Relaxed structures from a DFT study of Cu on Zn's site next to Si on Zn's site in ZnO (P63mc)

They can include metastable forms and reference structures, such as a clean host or a free molecule. Learned potentials proposed many of the starting structures, and made any amorphous part.

A periodic cell (CuO150SiZn148, charge +2, net moment 1 μB), relaxed in HSE06:
300
Lattice="16.2469 0 0 -8.1234 14.0702 0 0 0 15.663" pbc="T T T"
Zn 3.256 1.882 0.009
Zn 4.869 4.677 0
Zn 6.49 7.448 0.021
Zn -3.268 7.455 0.017
Zn 0.005 7.498 0.006
Zn 3.244 7.49 0
Zn 9.768 7.493 0.004
Si -4.853 10.303 0.002
Zn 4.821 10.307 0.004
Zn -1.588 10.36 0.026
Cu 7.819 10.487 0.022
Zn -6.502 13.141 0.037
Zn -3.183 13.137 0.023
Zn 6.467 13.178 0.007
O -4.874 10.316 1.669
O 8.088 10.346 1.904
O 0.006 1.868 1.977
O 3.251 1.865 1.988
O 6.496 1.869 1.975
O 9.748 1.878 1.976
O 12.997 1.883 1.978
O -1.628 4.696 1.974
O 1.623 4.687 1.982
O 4.873 4.684 1.983
O 8.125 4.694 1.974
O 11.37 4.702 1.977
O -3.263 7.517 1.974
O -0.009 7.508 1.986
O 3.246 7.502 1.983
O 6.498 7.499 1.995
O 9.748 7.524 1.968
O -1.64 10.324 1.984
O 1.612 10.318 1.978
O 4.862 10.319 1.982
O -6.487 13.114 1.99
O -3.25 13.115 1.978
O -0.002 13.13 1.978
O 3.248 13.132 1.977
O 6.494 13.14 1.983
Zn 4.88 0.948 2.621
Zn 8.128 0.942 2.609
Zn 11.373 0.94 2.606
Zn 1.623 0.951 2.626
Zn 14.616 0.952 2.617
Zn 6.501 3.75 2.607
Zn 9.748 3.749 2.608
Zn -0.003 3.751 2.606
Zn 3.247 3.751 2.614
Zn 12.994 3.755 2.609
Zn -1.621 6.557 2.617
Zn 1.622 6.561 2.613
Zn 4.863 6.556 2.618
Zn 8.118 6.555 2.617
Zn 11.362 6.558 2.624
Zn -3.206 9.354 2.617
Zn 0.008 9.375 2.623
Zn 3.235 9.375 2.616
Zn 6.463 9.368 2.615
Zn 9.671 9.377 2.556
Zn -4.865 12.24 2.622
Zn -1.603 12.204 2.637
Zn 1.629 12.195 2.612
Zn 4.865 12.197 2.616
Zn 8.102 12.219 2.627
O 9.752 9.406 4.515
O 1.626 0.926 4.6
O 4.871 0.926 4.596
O 8.121 0.936 4.591
O 11.373 0.938 4.59
O 14.624 0.937 4.597
O 3.248 3.746 4.596
O -0.004 3.75 4.59
O 6.501 3.751 4.59
O 9.748 3.757 4.59
O 12.994 3.759 4.592
O -1.636 6.575 4.593
O 1.619 6.566 4.595
O 4.873 6.567 4.599
O 8.128 6.576 4.593
O 11.367 6.58 4.594
O -3.276 9.393 4.563
O -0.014 9.382 4.599
O 3.246 9.381 4.596
O 6.507 9.384 4.586
O -4.875 12.17 4.567
O -1.63 12.192 4.604
O 1.622 12.192 4.594
O 4.878 12.192 4.596
O 8.126 12.19 4.591
Zn -0.001 1.877 5.227
Zn 3.25 1.876 5.23
Zn 6.5 1.876 5.222
Zn 9.749 1.878 5.216
Zn 12.995 1.88 5.219
Zn -1.626 4.691 5.222
Zn 1.622 4.688 5.22
Zn 4.874 4.687 5.221
Zn 8.123 4.692 5.221
Zn 11.369 4.693 5.224
Zn -3.254 7.505 5.229
Zn -0.002 7.502 5.228
Zn 3.245 7.502 5.224
Zn 6.495 7.504 5.226
Zn 9.744 7.522 5.213
Zn -4.889 10.312 5.248
Zn -1.632 10.318 5.233
Zn 1.621 10.318 5.227
Zn 4.871 10.317 5.226
Zn 8.12 10.32 5.23
Zn -6.501 13.128 5.233
Zn -3.25 13.13 5.236
Zn 0.004 13.135 5.23
Zn 3.249 13.133 5.22
Zn 6.494 13.135 5.232
O 0.002 1.873 7.21
O 3.249 1.869 7.212
O 6.496 1.874 7.206
O 9.748 1.877 7.201
O 12.999 1.877 7.204
O -1.625 4.693 7.205
O 1.623 4.688 7.204
O 4.874 4.689 7.204
O 8.124 4.695 7.205
O 11.371 4.699 7.208
O -3.254 7.511 7.208
O -0.005 7.505 7.21
O 3.248 7.504 7.207
O 6.502 7.509 7.21
O 9.748 7.519 7.196
O -4.881 10.315 7.219
O -1.634 10.316 7.212
O 1.622 10.316 7.21
O 4.878 10.316 7.21
O 8.128 10.318 7.207
O -6.498 13.123 7.213
O -3.255 13.125 7.214
O -0.004 13.129 7.212
O 3.252 13.13 7.205
O 6.505 13.127 7.215
Zn 1.624 0.937 7.836
Zn 4.876 0.939 7.836
Zn 8.125 0.941 7.828
Zn 11.373 0.938 7.825
Zn 14.621 0.939 7.832
Zn -0.001 3.752 7.829
Zn 3.249 3.752 7.827
Zn 6.499 3.752 7.827
Zn 9.747 3.752 7.825
Zn 12.997 3.753 7.826
Zn -1.627 6.565 7.834
Zn 1.624 6.564 7.827
Zn 4.873 6.564 7.826
Zn 8.125 6.568 7.83
Zn 11.367 6.57 7.835
Zn -3.248 9.377 7.846
Zn 0 9.379 7.834
Zn 3.249 9.378 7.831
Zn 6.498 9.38 7.843
Zn -4.875 12.197 7.849
Zn -1.623 12.194 7.841
Zn 1.628 12.194 7.83
Zn 4.873 12.193 7.834
Zn 9.737 9.378 7.854
Zn 8.122 12.191 7.85
O 1.626 0.93 9.828
O 4.876 0.933 9.827
O 8.124 0.939 9.815
O 11.375 0.936 9.812
O 14.625 0.935 9.821
O 3.249 3.749 9.814
O 0 3.75 9.817
O 6.5 3.751 9.815
O 9.748 3.753 9.813
O 12.998 3.753 9.814
O -1.63 6.568 9.825
O 1.624 6.564 9.815
O 4.876 6.564 9.814
O 8.129 6.569 9.822
O 11.369 6.575 9.83
O -3.247 9.378 9.838
O -0.003 9.381 9.825
O 3.252 9.379 9.821
O 6.507 9.382 9.837
O 9.739 9.381 9.844
O -4.873 12.197 9.842
O -1.626 12.191 9.835
O 1.628 12.192 9.817
O 4.879 12.19 9.824
O 8.13 12.186 9.847
Zn -0.001 1.878 10.437
Zn 3.251 1.88 10.436
Zn 6.504 1.879 10.437
Zn 9.752 1.876 10.431
Zn 12.996 1.876 10.431
Zn -1.624 4.686 10.436
Zn 1.626 4.689 10.434
Zn 4.874 4.688 10.433
Zn 8.124 4.687 10.434
Zn 11.372 4.685 10.428
Zn -3.248 7.496 10.447
Zn 0.004 7.5 10.435
Zn 3.25 7.499 10.434
Zn 6.496 7.496 10.436
Zn -4.876 10.315 10.414
Zn -1.616 10.318 10.446
Zn 1.629 10.318 10.435
Zn 4.871 10.316 10.444
Zn -3.242 13.138 10.448
Zn 0.01 13.137 10.431
Zn 3.252 13.134 10.435
Zn 6.494 13.135 10.442
Zn 9.743 7.499 10.456
Zn 8.116 10.315 10.474
Zn -6.501 13.138 10.453
O 0.008 1.87 12.431
O 3.253 1.872 12.428
O 6.499 1.871 12.429
O 9.753 1.875 12.421
O 12.999 1.877 12.421
O -1.624 4.693 12.428
O 1.625 4.687 12.424
O 4.875 4.684 12.423
O 8.127 4.692 12.427
O 11.373 4.692 12.42
O 0 7.503 12.427
O 3.25 7.499 12.424
O 6.499 7.495 12.431
O -4.87 10.317 12.423
O 1.621 10.316 12.428
O 4.881 10.31 12.442
O 0.007 13.132 12.423
O 3.257 13.129 12.426
O 6.508 13.129 12.439
O -3.251 7.521 12.462
O 9.749 7.525 12.464
O -1.637 10.313 12.459
O 8.135 10.31 12.498
O -6.479 13.118 12.471
O -3.256 13.121 12.463
Zn 4.877 0.949 13.044
Zn 8.132 0.942 13.041
Zn 11.376 0.937 13.044
Zn 14.62 0.947 13.041
Zn 1.631 0.95 13.048
Zn 9.75 3.746 13.04
Zn 12.998 3.75 13.041
Zn 0.002 3.752 13.043
Zn 3.25 3.754 13.043
Zn 6.5 3.752 13.042
Zn -1.614 6.56 13.043
Zn 1.627 6.56 13.044
Zn 4.867 6.555 13.045
Zn 8.118 6.557 13.046
Zn 11.37 6.55 13.039
Zn -3.255 9.387 12.991
Zn 0.01 9.371 13.043
Zn 3.244 9.371 13.04
Zn 9.767 9.388 13.043
Zn -4.864 12.176 12.992
Zn -1.601 12.203 13.036
Zn 1.634 12.194 13.042
Zn 4.873 12.191 13.047
Zn 8.12 12.208 13.05
Zn 6.484 9.353 13.05
O 1.654 0.898 15.043
O 4.858 0.896 15.04
O 8.121 0.938 15.03
O 11.378 0.936 15.033
O 14.628 0.955 15.03
O 3.247 3.74 15.033
O 0.002 3.75 15.033
O 6.501 3.75 15.033
O 9.749 3.755 15.028
O 12.999 3.765 15.029
O -1.647 6.601 15.038
O 1.615 6.563 15.034
O 4.868 6.551 15.035
O 8.153 6.597 15.04
O 11.374 6.575 15.03
O -0.046 9.378 15.038
O 3.223 9.366 15.03
O -1.62 12.192 15.03
O 1.627 12.185 15.032
O 4.889 12.18 15.039
O 6.477 9.326 15.069
O -3.466 9.544 15.148
O 10.092 9.482 15.104
O -4.858 11.882 15.139
O 8.152 12.236 15.067
Zn 0.013 1.876 15.656
Zn 6.5 1.875 15.654
Zn 9.751 1.876 15.654
Zn 12.995 1.889 15.657
Zn -1.621 4.693 15.653
Zn 1.627 4.687 15.661
Zn 8.128 4.69 15.653
Zn 11.37 4.677 15.657
Zn 1.609 10.313 15.658
Zn 0.026 13.144 15.659
Zn 3.252 13.131 15.656

A periodic cell (CuO150SiZn148, charge +1), relaxed in HSE06:
300
Lattice="16.2469 0 0 -8.1234 14.0702 0 0 0 15.663" pbc="T T T"
Zn 3.241 1.865 0.003
Zn -3.267 7.455 0.011
Zn 0.011 7.497 0.002
Zn 9.76 7.519 0.003
Zn -1.575 10.365 0.024
Zn -6.598 13.085 0.02
Zn -3.208 13.127 0.015
Cu 7.662 10.239 0.289
O -4.834 10.309 1.662
O 0.006 1.873 1.972
O 3.257 1.873 1.984
O 6.495 1.873 1.974
O 9.743 1.884 1.976
O 12.992 1.886 1.975
O -1.625 4.696 1.973
O 1.625 4.688 1.978
O 4.874 4.689 1.98
O 8.125 4.7 1.971
O 11.374 4.695 1.976
O -3.252 7.514 1.972
O -0.005 7.508 1.983
O 3.245 7.504 1.974
O 6.498 7.509 1.979
O 9.767 7.512 1.974
O -1.625 10.329 1.986
O 1.613 10.323 1.976
O 4.859 10.322 1.978
O -6.476 13.134 1.978
O -3.248 13.116 1.975
O -0.004 13.137 1.978
O 3.242 13.139 1.977
O 6.491 13.15 1.985
O 8.172 10.369 2.142
Zn 4.878 0.947 2.614
Zn 8.126 0.947 2.608
Zn 11.371 0.944 2.601
Zn 1.627 0.954 2.61
Zn 14.615 0.952 2.602
Zn 0 3.749 2.601
Zn 3.251 3.756 2.608
Zn 6.501 3.756 2.599
Zn 9.745 3.757 2.604
Zn 12.998 3.754 2.606
Zn -1.614 6.556 2.614
Zn 1.628 6.562 2.604
Zn 4.873 6.569 2.6
Zn 8.116 6.571 2.601
Zn 11.374 6.551 2.62
Zn -3.193 9.354 2.61
Zn 0.016 9.375 2.621
Zn 3.244 9.38 2.601
Zn 6.493 9.392 2.604
Zn 9.727 9.356 2.594
Zn -4.872 12.236 2.602
Zn -1.605 12.208 2.633
Zn 1.628 12.199 2.606
Zn 4.87 12.199 2.599
Zn 8.111 12.247 2.635
O 1.632 0.936 4.591
O 4.873 0.929 4.593
O 8.12 0.939 4.591
O 11.371 0.944 4.587
O 14.622 0.948 4.589
O 3.25 3.75 4.592
O -0.001 3.753 4.587
O 6.501 3.751 4.585
O 9.749 3.759 4.588
O 12.997 3.76 4.59
O -1.629 6.574 4.593
O 1.62 6.566 4.589
O 4.875 6.566 4.586
O 8.132 6.575 4.584
O 11.379 6.571 4.593
O -3.26 9.391 4.56
O -0.009 9.381 4.598
O 3.243 9.382 4.587
O 6.499 9.381 4.594
O 9.789 9.386 4.563
O -4.867 12.171 4.555
O -1.627 12.193 4.603
O 1.618 12.196 4.59
O 4.873 12.199 4.588
O 8.131 12.219 4.618
Zn 0.002 1.876 5.218
Zn 3.252 1.88 5.224
Zn 6.498 1.879 5.22
Zn 9.748 1.881 5.214
Zn 12.996 1.881 5.214
Zn -1.623 4.69 5.22
Zn 1.624 4.689 5.216
Zn 4.876 4.691 5.212
Zn 8.123 4.696 5.213
Zn 11.373 4.69 5.224
Zn -3.249 7.506 5.227
Zn 0.003 7.502 5.225
Zn 3.249 7.504 5.209
Zn 6.498 7.506 5.212
Zn 9.752 7.507 5.216
Zn -1.624 10.32 5.23
Zn 1.625 10.321 5.218
Zn 4.872 10.321 5.209
Zn 8.132 10.325 5.182
Zn -6.488 13.137 5.226
Zn -3.251 13.131 5.229
Zn 0.004 13.138 5.227
Zn 3.248 13.137 5.209
Zn 6.491 13.144 5.22
Zn -4.868 10.319 5.254
O 0.004 1.875 7.203
O 3.25 1.872 7.209
O 6.495 1.875 7.205
O 9.746 1.88 7.2
O 12.998 1.88 7.2
O -1.624 4.693 7.206
O 1.624 4.688 7.201
O 4.874 4.687 7.197
O 8.123 4.693 7.198
O 11.374 4.698 7.209
O -3.249 7.511 7.208
O -0.003 7.505 7.209
O 3.247 7.502 7.194
O 6.502 7.503 7.198
O 9.754 7.508 7.197
O -4.866 10.321 7.222
O -1.63 10.318 7.21
O 1.619 10.319 7.202
O 4.873 10.32 7.195
O 8.134 10.318 7.177
O -6.486 13.13 7.206
O -3.252 13.128 7.209
O -0.006 13.133 7.211
O 3.245 13.136 7.194
O 6.5 13.136 7.203
Zn 1.624 0.937 7.836
Zn 4.874 0.939 7.836
Zn 8.124 0.943 7.827
Zn 11.373 0.941 7.822
Zn 14.622 0.941 7.827
Zn 0.001 3.75 7.829
Zn 3.25 3.752 7.826
Zn 6.499 3.755 7.825
Zn 9.747 3.755 7.825
Zn 12.998 3.752 7.829
Zn -1.624 6.564 7.836
Zn 1.627 6.564 7.825
Zn 4.873 6.566 7.814
Zn 8.127 6.567 7.823
Zn 11.372 6.569 7.84
Zn 0.003 9.38 7.833
Zn 3.249 9.378 7.815
Zn 6.503 9.385 7.807
Zn 9.741 9.379 7.825
Zn -1.625 12.196 7.84
Zn 1.627 12.196 7.825
Zn 4.871 12.198 7.814
Zn 8.124 12.192 7.814
Zn -3.243 9.376 7.851
Zn -4.873 12.2 7.852
O 1.623 0.928 9.825
O 4.874 0.932 9.826
O 8.122 0.941 9.814
O 11.372 0.941 9.808
O 14.623 0.938 9.812
O 0 3.747 9.817
O 3.249 3.746 9.813
O 6.499 3.754 9.813
O 9.747 3.756 9.812
O 12.998 3.753 9.816
O -1.628 6.566 9.826
O 1.624 6.562 9.812
O 4.87 6.562 9.799
O 8.134 6.568 9.81
O 11.373 6.574 9.832
O -3.243 9.376 9.839
O -0.003 9.381 9.822
O 3.243 9.375 9.799
O 6.503 9.383 9.797
O 9.749 9.376 9.81
O -4.874 12.196 9.839
O -1.629 12.193 9.833
O 1.624 12.194 9.811
O 4.871 12.2 9.797
O 8.128 12.191 9.804
Zn -0.003 1.872 10.442
Zn 3.245 1.875 10.44
Zn 6.499 1.881 10.437
Zn 9.75 1.879 10.432
Zn 12.998 1.872 10.435
Zn -1.622 4.683 10.438
Zn 1.626 4.687 10.436
Zn 4.872 4.691 10.433
Zn 8.122 4.693 10.435
Zn 11.372 4.686 10.434
Zn 0.006 7.5 10.436
Zn 3.251 7.503 10.431
Zn 6.495 7.501 10.408
Zn -4.881 10.312 10.413
Zn -1.616 10.319 10.448
Zn 1.631 10.319 10.433
Zn 4.868 10.322 10.405
Zn 8.122 10.318 10.429
Zn 0.008 13.138 10.431
Zn 3.252 13.135 10.43
Zn 6.498 13.128 10.428
Zn -3.247 7.496 10.453
Zn 9.743 7.509 10.454
Zn -6.513 13.128 10.454
Zn -3.249 13.136 10.453
O 0.003 1.862 12.432
O 3.242 1.865 12.43
O 6.492 1.874 12.428
O 9.747 1.881 12.42
O 13 1.873 12.422
O -1.623 4.69 12.429
O 1.623 4.684 12.424
O 4.869 4.685 12.42
O 8.123 4.698 12.425
O 11.374 4.695 12.423
O 0.001 7.501 12.426
O 3.249 7.503 12.418
O 6.496 7.488 12.388
O -4.868 10.312 12.414
O 1.618 10.319 12.422
O 4.859 10.327 12.384
O 8.147 10.302 12.417
O 0 13.136 12.421
O 3.244 13.138 12.416
O 6.499 13.12 12.41
O -3.249 7.519 12.465
O 9.75 7.532 12.456
O -1.634 10.313 12.457
O -6.492 13.104 12.456
O -3.264 13.118 12.464
Zn 4.869 0.946 13.045
Zn 8.127 0.946 13.041
Zn 11.373 0.94 13.043
Zn 14.619 0.919 13.049
Zn 0.002 3.741 13.045
Zn 3.248 3.748 13.044
Zn 12.998 3.745 13.043
Zn 6.497 3.758 13.042
Zn 9.746 3.754 13.041
Zn -1.612 6.557 13.045
Zn 1.633 6.56 13.043
Zn 4.877 6.567 13.043
Zn 8.112 6.575 13.039
Zn 11.362 6.558 13.046
Zn -3.258 9.388 12.994
Zn 0.014 9.371 13.043
Zn 3.256 9.381 13.038
Zn 6.489 9.379 12.983
Zn -4.881 12.17 12.995
Zn -1.608 12.203 13.039
Zn 1.631 12.196 13.04
Zn 4.87 12.191 13.036
Zn 1.62 0.923 13.055
Zn 9.747 9.404 13.065
Zn 8.098 12.164 13.09
O 6.361 9.312 14.915
O 1.649 0.877 15.046
O 4.856 0.893 15.039
O 8.114 0.946 15.028
O 11.363 0.949 15.03
O 14.617 0.934 15.034
O 0.002 3.739 15.034
O 3.247 3.731 15.033
O 6.499 3.751 15.031
O 9.742 3.764 15.029
O 12.999 3.759 15.031
O 4.869 6.546 15.029
O -1.642 6.595 15.038
O 1.618 6.559 15.032
O 8.151 6.606 15.032
O 11.375 6.569 15.035
O -0.039 9.377 15.035
O 3.211 9.375 15.024
O -1.623 12.198 15.03
O 1.612 12.194 15.029
O 4.848 12.2 15.021
O 8.102 12.199 15.03
O 10.178 9.431 15.073
O -3.416 9.542 15.147
O -4.84 11.867 15.131
Zn 0.004 1.851 15.647
Zn 8.12 4.709 15.648
Zn 3.254 7.501 15.648
Zn 4.843 10.323 15.645
Zn 6.49 1.878 15.652
Zn 9.742 1.887 15.654
Zn 12.998 1.874 15.651
Zn -1.619 4.685 15.651
Zn 1.627 4.681 15.656
Zn 4.867 4.682 15.657
Zn 11.37 4.678 15.654
Zn 6.49 7.512 15.652
Si -4.819 10.29 15.655
Zn 1.613 10.32 15.654
Zn 3.241 13.142 15.653
Zn 6.492 13.106 15.652
Zn 0.016 13.153 15.658

A periodic cell (CuO150SiZn148, charge +2, net moment 1 μB), relaxed in DD-r2SCAN (23.1% exact exchange):
300
Lattice="16.1289 0 0 -8.0644 13.968 0 0 0 15.5288" pbc="T T T"
Zn 3.233 1.873 0.005
Zn -3.244 7.409 0.011
Zn 0.006 7.443 0.002
Zn 6.44 7.393 0.017
Zn 9.69 7.443 0
Si -4.825 10.233 0.004
Zn -1.582 10.281 0.019
Cu 7.791 10.396 0.011
Zn -6.448 13.049 0.03
Zn -3.167 13.042 0.016
Zn 6.426 13.079 0
O -4.84 10.243 1.661
O 8.037 10.269 1.887
O 0.006 1.855 1.957
O 3.227 1.851 1.97
O 6.448 1.854 1.955
O 9.677 1.864 1.956
O 12.903 1.869 1.958
O -1.617 4.664 1.954
O 1.611 4.653 1.962
O 4.837 4.65 1.964
O 8.067 4.661 1.955
O 11.287 4.669 1.958
O 3.222 7.448 1.964
O 6.453 7.445 1.977
O -3.242 7.467 1.955
O -0.011 7.454 1.967
O 9.678 7.473 1.951
O -1.633 10.249 1.964
O 1.599 10.242 1.958
O 4.83 10.243 1.961
O -6.437 13.017 1.97
O -3.229 13.017 1.959
O -0.003 13.034 1.958
O 3.226 13.036 1.957
O 6.45 13.043 1.962
Zn 9.606 9.312 2.542
Zn 1.611 0.941 2.599
Zn 4.844 0.938 2.594
Zn 8.069 0.934 2.582
Zn 11.291 0.932 2.578
Zn 14.511 0.944 2.588
Zn -0.004 3.724 2.578
Zn 3.223 3.724 2.587
Zn 6.454 3.722 2.579
Zn 9.677 3.722 2.581
Zn 12.899 3.729 2.582
Zn -1.613 6.513 2.59
Zn 1.609 6.515 2.585
Zn 4.828 6.51 2.591
Zn 8.061 6.509 2.592
Zn 11.279 6.512 2.599
Zn -3.191 9.29 2.598
Zn 0.004 9.31 2.596
Zn 3.213 9.309 2.587
Zn 6.423 9.302 2.588
Zn -4.83 12.145 2.604
Zn -1.593 12.116 2.61
Zn 1.617 12.107 2.584
Zn 4.832 12.108 2.588
Zn 8.046 12.128 2.601
O 8.062 0.928 4.549
O 11.291 0.931 4.547
O -0.005 3.723 4.547
O 6.453 3.723 4.547
O 9.677 3.731 4.548
O 12.899 3.732 4.55
O -3.255 9.327 4.529
O 6.462 9.317 4.545
O 9.683 9.339 4.483
O -4.84 12.08 4.533
O 1.615 0.918 4.559
O 4.835 0.918 4.556
O 14.518 0.93 4.554
O 3.224 3.719 4.554
O -1.626 6.529 4.552
O 1.606 6.52 4.553
O 4.838 6.52 4.557
O 8.07 6.53 4.553
O 11.284 6.534 4.554
O -0.016 9.315 4.558
O 3.223 9.314 4.553
O -1.62 12.103 4.564
O 1.609 12.104 4.551
O 4.843 12.104 4.553
O 8.068 12.101 4.551
Zn -0.001 1.864 5.177
Zn 3.226 1.862 5.181
Zn 6.451 1.862 5.173
Zn 9.677 1.864 5.165
Zn 12.901 1.866 5.168
Zn -1.615 4.658 5.172
Zn 1.61 4.655 5.169
Zn 4.839 4.653 5.171
Zn 8.064 4.659 5.171
Zn 11.286 4.661 5.175
Zn -0.003 7.448 5.179
Zn 3.221 7.449 5.173
Zn -3.231 7.453 5.185
Zn 6.448 7.45 5.177
Zn 9.673 7.469 5.17
Zn -4.854 10.238 5.214
Zn -1.621 10.243 5.188
Zn 1.609 10.243 5.176
Zn 4.837 10.242 5.176
Zn 8.062 10.245 5.187
Zn -6.453 13.033 5.189
Zn -3.228 13.034 5.192
Zn 0.003 13.039 5.181
Zn 3.226 13.037 5.169
Zn 6.448 13.039 5.183
O 0.002 1.86 7.146
O 3.225 1.856 7.149
O 6.449 1.86 7.142
O 9.677 1.864 7.135
O 12.904 1.864 7.138
O -1.614 4.661 7.141
O 1.611 4.655 7.139
O 4.839 4.655 7.139
O 8.064 4.662 7.141
O 11.288 4.667 7.145
O -3.232 7.458 7.149
O -0.007 7.451 7.147
O 3.224 7.45 7.142
O 6.455 7.456 7.147
O 9.677 7.466 7.138
O 1.609 10.241 7.145
O 4.843 10.241 7.146
O 8.069 10.243 7.149
O -0.005 13.034 7.149
O 3.228 13.035 7.139
O -4.847 10.241 7.168
O -1.624 10.242 7.153
O -6.45 13.028 7.154
O -3.232 13.03 7.155
O 6.459 13.032 7.152
Zn 1.611 0.931 7.767
Zn 4.841 0.932 7.767
Zn 8.066 0.934 7.756
Zn 11.29 0.932 7.752
Zn 14.514 0.933 7.759
Zn -0.002 3.726 7.756
Zn 3.225 3.726 7.754
Zn 6.452 3.725 7.755
Zn 9.676 3.724 7.753
Zn 12.902 3.726 7.754
Zn -1.616 6.518 7.765
Zn 1.611 6.517 7.755
Zn 4.837 6.517 7.753
Zn 8.066 6.52 7.76
Zn 11.283 6.523 7.768
Zn -3.225 9.31 7.785
Zn -0.001 9.312 7.765
Zn 3.225 9.311 7.759
Zn 6.45 9.313 7.775
Zn 9.665 9.31 7.794
Zn -4.84 12.11 7.787
Zn -1.612 12.106 7.774
Zn 1.616 12.106 7.757
Zn 4.838 12.105 7.762
Zn 8.063 12.103 7.784
O 1.613 0.925 9.743
O 4.841 0.927 9.742
O 8.065 0.932 9.728
O 11.292 0.93 9.724
O 14.518 0.929 9.733
O -0.001 3.724 9.73
O 3.225 3.723 9.727
O 6.452 3.725 9.728
O 9.677 3.726 9.726
O 12.903 3.727 9.727
O -1.62 6.521 9.741
O 1.611 6.518 9.727
O 4.839 6.517 9.727
O 8.07 6.522 9.737
O 11.286 6.528 9.748
O -0.004 9.314 9.741
O 3.228 9.311 9.733
O 1.616 12.104 9.73
O 4.842 12.102 9.736
O -3.224 9.31 9.761
O 6.459 9.314 9.752
O 9.667 9.314 9.768
O -4.838 12.109 9.764
O -1.615 12.103 9.753
O 8.07 12.098 9.765
Zn -0.002 1.866 10.343
Zn 3.227 1.868 10.342
Zn 6.457 1.866 10.343
Zn 9.681 1.862 10.337
Zn 12.901 1.864 10.337
Zn -1.613 4.652 10.342
Zn 1.613 4.656 10.339
Zn 4.838 4.654 10.338
Zn 8.064 4.652 10.34
Zn 11.289 4.651 10.335
Zn 0.003 7.446 10.341
Zn 3.225 7.445 10.339
Zn 6.447 7.442 10.342
Zn -4.841 10.241 10.331
Zn 1.616 10.243 10.341
Zn 0.011 13.042 10.338
Zn 3.228 13.039 10.341
Zn 6.445 13.041 10.348
Zn -3.225 7.441 10.36
Zn 9.671 7.444 10.367
Zn -1.604 10.243 10.359
Zn 4.834 10.242 10.35
Zn 8.054 10.242 10.388
Zn -6.454 13.044 10.364
Zn -3.218 13.044 10.36
O 0.006 1.859 12.321
O 3.229 1.86 12.319
O 6.453 1.858 12.32
O 9.682 1.861 12.311
O 12.903 1.865 12.311
O 4.84 4.65 12.312
O -1.614 4.659 12.319
O 1.612 4.653 12.314
O 8.067 4.657 12.317
O 11.29 4.659 12.312
O -0.001 7.449 12.318
O 3.225 7.445 12.314
O 6.45 7.439 12.321
O -4.837 10.243 12.326
O 1.608 10.242 12.318
O 4.844 10.236 12.332
O 0.008 13.038 12.315
O 3.233 13.035 12.317
O 6.458 13.036 12.33
O -3.229 7.467 12.359
O 9.676 7.471 12.36
O -1.626 10.238 12.356
O 8.071 10.238 12.395
O -6.432 13.027 12.365
O -3.232 13.027 12.359
Zn 1.618 0.947 12.932
Zn 4.842 0.945 12.928
Zn 8.073 0.936 12.926
Zn 11.293 0.931 12.928
Zn 14.512 0.942 12.925
Zn 0.001 3.726 12.927
Zn 3.225 3.728 12.926
Zn 6.452 3.725 12.926
Zn 9.679 3.719 12.924
Zn 12.902 3.723 12.925
Zn -1.602 6.512 12.927
Zn 1.615 6.513 12.927
Zn 4.83 6.507 12.928
Zn 8.056 6.508 12.93
Zn 11.286 6.502 12.926
Zn -3.232 9.318 12.886
Zn 0.011 9.303 12.927
Zn 3.219 9.304 12.924
Zn 6.432 9.284 12.935
Zn 9.69 9.32 12.93
Zn -4.83 12.092 12.885
Zn -1.588 12.116 12.922
Zn 1.623 12.106 12.926
Zn 4.837 12.103 12.931
Zn 8.059 12.125 12.935
O 1.643 0.895 14.911
O 4.821 0.891 14.909
O 8.061 0.93 14.899
O 11.296 0.928 14.901
O 14.523 0.948 14.899
O 0 3.725 14.902
O 3.223 3.715 14.901
O 6.453 3.723 14.902
O 9.678 3.728 14.897
O 12.904 3.74 14.898
O 1.603 6.516 14.901
O 4.831 6.504 14.902
O 8.091 6.548 14.908
O 11.288 6.533 14.901
O -1.636 6.556 14.907
O -0.047 9.31 14.907
O 3.201 9.299 14.899
O 6.436 9.256 14.934
O -1.612 12.101 14.9
O 1.616 12.096 14.901
O 4.857 12.09 14.908
O 8.099 12.147 14.932
O 10 9.424 14.981
O -3.449 9.472 15.016
O -4.824 11.802 15.009
Zn 0.013 1.864 15.517
Zn 6.451 1.861 15.515
Zn 9.681 1.862 15.515
Zn 12.901 1.876 15.517
Zn 4.834 4.644 15.524
Zn 11.287 4.648 15.519
Zn -1.61 4.662 15.514
Zn 1.615 4.655 15.522
Zn 8.068 4.655 15.515
Zn 3.22 7.436 15.524
Zn 1.597 10.237 15.518
Zn 4.792 10.229 15.526
Zn 0.024 13.047 15.519
Zn 3.231 13.034 15.516
